We ran HSE06 on r²SCAN geometries on an In atom (with a share of the trapped electrons; neighbours O at 2.09, 2.18, 2.26 and 2.38 Å; nearest metal In at 2.84 Å; 1.64 Å from the defect) at an O vacancy holding one H (charge -1; as H on metal; the missing O was bonded to 3 In; nearest metals In at 1.6 Å, In at 1.9 Å, In at 2.1 Å, Zn at 3.0 Å and Zn at 3.3 Å) in low-density amorphous InGaZnO4 (4.75 g/cm³) (remark: such values missed their lab check, which had only other elements; a learned potential made the glass; it may ionize in a larger cell; metals trap two of the electrons, and in HSE06 such forms are almost never as stable as charge +1; the sign means little, as η is near 1) and found that its ¹¹⁵In nuclear quadrupole coupling constant (C_Q) is 268 MHz and its η_Q is 0.92.